According to HSE, the C_O-Sc_Hf complex in ferroelectric orthorhombic HfO2 (charge 0, spin 1/2, on the O site with 3 Hf at a mean 2.10 Å, about C1 symmetry, nucleus: Hf with 6 O at 2.08 to 2.31 Å and 1 C at 2.35 Å, 2.35 Å from the atom with the most spin) (remark: this charge is never the stable one; the electron may be partly the host's own; the isotropic part lacks core polarization) has a ¹⁷⁷Hf isotropic hyperfine parameter a_iso of 98.4 MHz and a ¹⁷⁷Hf anisotropic hyperfine parameter b (A∥ = a + 2b) of 7.47 MHz.